Calculations on the reaction Rh(C2H4)2(acac)* → Rh(C2H4)2* + acac* on Rh(111) precovered with 7.6 CO per nm² (1.57 nm² cell, acac: acetylacetonate) with RPBE//rev-vdW-DF2 (remark: the barrier may be far too high, as the path may not begin at the reactant's lowest pose; DFT didn't follow the whole path) yield an ETS − E(gas-phase reactant) of 3.55 eV and a transition-state destabilisation relative to the clean surface, both energies referenced to the gas (positive = less stable) of 2.70 eV.

Calculations on the reaction CoCp(CO)2* → Co(cyclo[CCHCHCHCH])(CO)2* + H* on Co/Si-terminated CoSi(100) precovered with 20.5 Co per nm² (A = 1.56 nm²) with optB88-vdW//rev-vdW-DF2 (remark: the same calculation in rev-vdW-DF2 missed its lab check on clean surfaces' barriers) yield an ETS − E(gas-phase reactant) of -2.46 eV.

Calculations on the reaction Ir(EtCp)(chd)* → Ir(chd)* + (EtCp)* on Ir(211) precovered with 7.7 NH per nm² (1.82 nm² cell, chd: 1,3-cyclohexadiene) with RPBE//rev-vdW-DF2 yield an ETS − E(gas-phase reactant) of 2.45 eV.

Calculations on the fragmentation of surface-bound SiH3CH3 into CH3 and SiH3 adsorbates on Si-terminated TaSi2(10-12) after preadsorption of 7.9 × 10¹⁴ Br atoms/cm² (A = 1.53 nm²) with r²SCAN+rVV10//rev-vdW-DF2 (remark: the same calculation in rev-vdW-DF2 missed its lab check on clean surfaces' barriers; the layer has a lower arrangement that the search missed; the surface itself rearranges; the layer rearranges into a higher form than its reference, and a lower one may exist; may include a further rebuilding of the surface) yield an ETS − E(gas-phase reactant) of 3.95 eV.

Calculations on Ni(CH2CHCH2)2* → Ni(CH2CHCH2)(CH2CHCH)* + H* over Ni-terminated δ-phase Ni2Si(100) (setting b < a < c) carrying 22.9 Ni atoms nm⁻² (A = 1.05 nm²) with rev-vdW-DF2 (remark: this method missed its lab check on clean surfaces' barriers; the program warned about an electronic state) yield an ETS − E(gas-phase reactant) of -3.23 eV and a transition-state destabilisation relative to the clean surface, both energies referenced to the gas (positive = less stable) of -0.94 eV.

With rev-vdW-DF2, we obtain for the dissociation of adsorbed CH3CH(CH3)OH into adsorbed CH3CH(CH3)O and H on CH3-precovered Ru(0001) (5.9 CH3 per nm²) (A = 1.02 nm²) (remark: this method missed its lab check on clean surfaces' barriers; any barrier to entering the layer is left out) an ETS − E(gas-phase reactant) of -0.06 eV.

With RPBE//rev-vdW-DF2, we obtain for the reaction H2* → 2 H* on Si-terminated C54-TiSi2(111) precovered with 17.6 H per nm² (A = 1.36 nm²) (remark: the layer has a lower arrangement that the search missed; the barrier may be too high, as the path starts above the reactants' lowest state; the surface itself rearranges; the layer rearranges into a higher form than its reference, and a lower one may exist; the search may have missed a lower arrangement of the layer; may include a further rebuilding of the surface; DFT didn't follow the whole path) an ETS − E(gas-phase reactant) of 0.70 eV.

Calculations on Si3H8* → SiH3SiHSiH3* + H* on F-precovered, Si-terminated NbSi2(10-12) (16.3 F/nm²) (A = 1.53 nm²) with rev-vdW-DF2 (remark: this method missed its lab check on clean surfaces' barriers; the layer has a lower arrangement that the search missed; the surface itself rearranges; counts from the reactant's rearranged layer; may include a further rebuilding of the surface) yield an ETS − E(gas-phase reactant) of 0.58 eV.

Calculations on the reaction MoO2I2* → MoO2I* + I* on Mo(321) precovered with 12.6 NH per nm² (1.11 nm² cell) with optB88-vdW//rev-vdW-DF2 (remark: the same calculation in rev-vdW-DF2 missed its lab check on clean surfaces' barriers) yield an ETS − E(gas-phase reactant) of -3.72 eV and a transition-state destabilisation relative to the clean surface, both energies referenced to the gas (positive = less stable) of 2.97 eV.

With rev-vdW-DF2, we obtain for the reaction Ni(dmap)2* → Ni(CH3N(CH3)CH2C(CH3)O)(dmap)* + H* on Al/Ni-terminated NiAl(110) precovered with 11.0 H per nm² (1.64 nm² cell, dmap: 1-dimethylamino-2-propoxide) (remark: this method missed its lab check on clean surfaces' barriers; the saddle has no imaginary mode on a rigid slab; any barrier to entering the layer is left out) an ETS − E(gas-phase reactant) of -0.34 eV.

With r²SCAN+rVV10//rev-vdW-DF2, we obtain for Cu(acac)2* → Cu(CH3C(O)CHC(CH2)O)(acac)* + H* (acac = acetylacetonate) on the Al-terminated θ-CuAl2(001) face with a preadsorbed CH3 layer of 5.5 per nm² (1.83 nm² cell, acac: acetylacetonate) (remark: the same calculation in rev-vdW-DF2 missed its lab check on clean surfaces' barriers; the surface itself rearranges; the layer rearranges into a higher form than its reference, and a lower one may exist; any barrier to entering the layer is left out) an ETS − E(gas-phase reactant) of -2.63 eV.

With r²SCAN+rVV10//rev-vdW-DF2, we obtain for the reaction Al(CH3CH(CH2)CH3)3* → Al(CH3CH(CH2)CH3)2* + CH3CH(CH2)CH3* on Al-terminated RuAl(100) precovered with 1.9 (EtCp) per nm² (A = 1.61 nm²) (remark: the same calculation in rev-vdW-DF2 missed its lab check on clean surfaces' barriers; counts from the reactant's rearranged layer; the top may be too high, as its layer is in a higher form than the reactant's; the search may have missed a lower arrangement of the layer; any barrier to entering the layer is left out) an ETS − E(gas-phase reactant) of 0.13 eV.

Calculations on the reaction HF* → F* + H* on Al-terminated Al3Ta(110) precovered with 17.2 F per nm² (A = 1.4 nm²) with r²SCAN+rVV10//rev-vdW-DF2 (remark: the same calculation in rev-vdW-DF2 missed its lab check on clean surfaces' barriers; the layer has a lower arrangement that the search missed; the surface itself rearranges; counts from the reactant's rearranged layer; the top may be too high, as its layer is in a higher form than the reactant's; may include a further rebuilding of the surface; the layer is metastable) yield an ETS − E(gas-phase reactant) of 0.60 eV.

With RPBE//rev-vdW-DF2, we obtain for the elementary step IrF6* → IrF5* + F* on IrAl(110) (Al/Ir termination, H precoverage 7.8 nm⁻²) (A = 1.02 nm²) (remark: the layer rearranges into a higher form than its reference, and a lower one may exist) an ETS − E(gas-phase reactant) of -2.70 eV.

With RPBE//rev-vdW-DF2, we obtain for AlCl3* → AlCl2* + Cl* on Al-terminated Al3Ti(110) with 10.0 Cl nm⁻² preadsorbed (A = 1.4 nm²) (remark: the layer has a lower arrangement that the search missed; the surface itself rearranges; the layer rearranges into a higher form than its reference, and a lower one may exist; may include a further rebuilding of the surface; only an estimate, as no saddle converged; a reactant or product has no intact minimum) an ETS − E(gas-phase reactant) of 4.34 eV and a transition-state destabilisation relative to the clean surface, both energies referenced to the gas (positive = less stable) of 5.31 eV.

Calculations on Cl loss from adsorbed SiH2Cl2 to give SiH2Cl* and Cl* on the Ni/Si termination of NiSi(111) after preadsorption of 8.6 CO/nm² (A = 1.16 nm²) with r²SCAN+rVV10//rev-vdW-DF2 (remark: the same calculation in rev-vdW-DF2 missed its lab check on clean surfaces' barriers; the barrier may be too high, as the path starts above the reactants' lowest state; the layer rearranges into a higher form than its reference, and a lower one may exist) yield an ETS − E(gas-phase reactant) of 2.64 eV.